Compound	Case	Functional	Remark	Quadrupole coupling eQVzz/h of ²⁵Mg [MHz]	Field-gradient asymmetry η	Net spin on the atom (in its Voronoi cell) [electrons]	Net s spin on the atom (in its PAW sphere) [electrons]	Net p spin on the atom (in its PAW sphere) [electrons]	Net d spin on the atom (in its PAW sphere) [electrons]
B1 MgO	Li_Mg–N_O center, charge +1, spin 1/2, about C1 symmetry, nucleus: Mg with 5 O at 2.04 to 2.12 Å and 1 N at 2.32 Å, 2.32 Å from the atom with the most spin, mean of 2 alike	HSE06	this charge is never the stable one	6.40	0.40	0.025	0.001	0.004	0.003